GGA-PBE gives Ag3CuIn2Sn2 (Pm) (+0.8% biaxial strain in the (100) plane) (remark: doubtful) an energy relative to the unstrained cell of 0.506 meV/atom.

GGA-PBEsol predicts that Ca2GeN4Ti (I-4, tetragonal) (biaxial ε_∥ = -1%, (001) plane) has a strain normal to the (001) plane of 2.286 %.

optB88-vdW predicts that PbSe2Zn (R-3m, rhombohedral) (under 1 GPa) has a density of states within about 0.2 eV of the Fermi level of 0.024 states/eV per atom.

LDA (VWN) predicts that hexagonal FeGeNi (biaxial ε_∥ = +1.6%, (11-20) plane) has a density of states within about 0.2 eV of the Fermi level of 1.099 states/eV per atom, a spin polarisation near the Fermi level of -53.60 % and a largest spin moment on one atom of 2.212 μB.

GGA-PBE gives InN4Sc2Y (I4/mmm, tetragonal) (ε_[110] = -2.4%, uniaxial) a mean electron effective mass of 0.32 electron masses.

PBE+D3(BJ) predicts that Mo2NbS8W (Imm2, orthorhombic) has a lattice constant a of 3.189 Å, a lattice constant b of 23.89 Å, a lattice constant c of 5.531 Å, a density of 5.715 g/cm³, a mean distance to the nearest neighbour of 2.409 Å and a shortest distance from Nb to its first shell of neighbours of 2.436 Å.

GGA-PBEsol gives O6PbSr2Zr (Amm2, orthorhombic) (in the Sr2ZrTiO6 lattice) a mean distance to the nearest neighbour of 2.133 Å and a mean distance from the Pb site to its 4 nearest neighbours of 2.032 Å.

HSE06@PBE predicts that In7Te10 (R32, rhombohedral) has a calculated band gap of 1.7 eV.

GGA-PBEsol predicts that CoF4Mn (Cmmm, orthorhombic) has a net magnetic moment of 0.3 μB per atom.

PET-MAD-S 1.6 (machine-learned potential) gives HfTiGeSi3 (C2) (+1.2% biaxial strain in the (001) plane) an energy relative to the unstrained cell of 3.474 meV/atom and a mean in-plane stress, positive in tension of 2.900 GPa.

GGA-PBEsol gives α-quartz-type gallium arsenate (P3121, trigonal) a lattice constant a of 5.005 Å, a lattice constant c of 11.49 Å, a density of 4.169 g/cm³, a mean distance to the nearest neighbour of 1.729 Å, a shortest distance from Ga to its first shell of neighbours of 1.835 Å and a longest distance from Ga to its first shell of neighbours of 1.843 Å. In the lab, GaAsO4 (P3121) shows a = 4.986, c = 11.375 Å (α-quartz structure, 173 K, diffraction) and a density of 4.2 g/cm³ (hexagonal, calculated from X-ray cell).

r²SCAN predicts that As4GeSn2 (P21/m, monoclinic) has a density of 4.711 g/cm³, a mean distance to the nearest neighbour of 2.539 Å, a lattice constant a of 10.77 Å, a lattice constant b of 4.185 Å, a lattice constant c of 10.86 Å and a β of the conventional cell of 118.5 °.

r²SCAN predicts that MnSb2Si (P3m1, trigonal) has a net magnetic moment of 0.9 μB per atom.

GGA-PBEsol gives BaRu2 (P6/mmm) a density of states within about 0.2 eV of the Fermi level of 0.946 states/eV per atom and a mean Fermi velocity of 3.579 10⁵ m/s.

PBE+D2 predicts that SbSe4V (P-6m2, hexagonal) (biaxial ε_∥ = +2%, (0001) plane) has a density of states within about 0.2 eV of the Fermi level of 0.493 states/eV per atom, a spin polarisation near the Fermi level of -10.78 % and a largest spin moment on one atom of 0.960 μB.

GGA-PBEsol predicts that Pb3S2Se (I4/mmm, tetragonal) (biaxial ε_∥ = +1%, (001) plane) has a strain normal to the (001) plane of -0.195 %.

GGA-PBEsol predicts that TaNb2MoCo8 (R3m) (-2% biaxial strain in the (0001) plane) has a density of states within about 0.4 eV of the Fermi level of 1.482 states/eV per atom, an energy relative to the unstrained cell of 17.13 meV/atom and a mean in-plane stress, positive in tension of -11.07 GPa.

EAM (force field) gives AgCoCu3 (I4mm, tetragonal) (biaxial ε_∥ = +1.6%, (001) plane) an energy relative to the unstrained cell of 1.435 meV/atom and a mean in-plane stress, positive in tension of 1.017 GPa.

GGA-PBE predicts that Al3NP2 (Cmc21, orthorhombic) (remark: doubtful: it includes the strain energy of another functional's geometry) has a formation energy of -0.8 eV per atom.

optB88-vdW gives Al2LiRh (Fm-3m, cubic) a calculated band gap of 0.0 eV.

LDA predicts that Ga3In2N8Sb3 (Pm, monoclinic) (remark: doubtful: it includes the strain energy of another functional's geometry) has a formation energy of 0.0 eV per atom.

GGA-PBE predicts that Sn (Imma) (-4.5% biaxial strain in the (001) plane, other dimensions held) has a density of states within about 0.2 eV of the Fermi level of 0.428 states/eV per atom, a mean Fermi velocity of 13.19 10⁵ m/s and a mean in-plane stress, positive in tension of -7.394 GPa.

revPBE+D3(BJ) gives AlBN2 (P-3m1, trigonal) (under 3 GPa) a hole mass (harmonic mean over directions) of 2.331 m_e.

r²SCAN gives LiAgTaNbO6 (C2) (remark: doubtful: it includes the strain energy of another functional's geometry) a formation energy of -2.4 eV per atom.

HSE06@PBE predicts that AgLiO6Ta2 (R3, rhombohedral) (biaxial ε_∥ = -0.5%, (0001) plane) has a calculated smallest direct gap of 4.161 eV.

PET-OMat-S (machine-learned potential) predicts that RuPb2TaO6 (Fm-3m) (remark: without LO-TO splitting) has a highest zone-center phonon frequency of 767 cm⁻¹.

LDA gives C3Mo2SiTi2 (P63/mmc, hexagonal) (biaxial ε_∥ = -0.8%, (0001) plane) a density of states within about 0.4 eV of the Fermi level of 0.451 states/eV per atom.

PET-OMat-S (machine-learned potential) gives Ge2NiPt (Pmn21, orthorhombic) (biaxial ε_∥ = +0.5%, (001) plane) a volume of 16 Å³ per atom.

PBE+D3(BJ) gives MgO6Sn5 (P4mm, tetragonal) (under 2 GPa) (remark: doubtful: the gap is so narrow that the bands may be inverted) a hole mass (harmonic mean over directions) of 1.713 m_e.

HSE06@PBE gives PbSe2Te2Zn3 (Cm, monoclinic) (biaxial ε_∥ = +2.4%, (010) plane) a calculated smallest direct gap of 1.814 eV.

GGA-PBEsol gives Ge3Hf3N8 (Imm2, orthorhombic) a calculated band gap of 0.8 eV.

r²SCAN predicts that thortveitite-type nickel pyroarsenate has a net magnetic moment of 0.0 μB per atom.